DFT results

* EuGe2-type barium silicide, (10-11)-oriented surface, 11.6 Å thick layer: HSE06 (remark: doubtful: it includes the strain energy of another functional's geometry) E_surf 0.5 J/m²
* MgO2Zn [P-4m2], (1 0 0)-oriented surface, 11.3 Å thick layer: r²SCAN+D3(BJ)-ATM E_surf 1.5 J/m²
* SbVZr [I4/mmm], (1 0 0)-oriented surface, 8.0 Å thick layer: BLYP (remark: doubtful: it includes the strain energy of another functional's geometry) E_surf 1.1 J/m²
* Ca3IrAl3Si2 [P-62m], (10-10) surface, 5.9 Å film: rMS-RPBEl (remark: doubtful: it includes the strain energy of another functional's geometry) E_surf 1.1 J/m²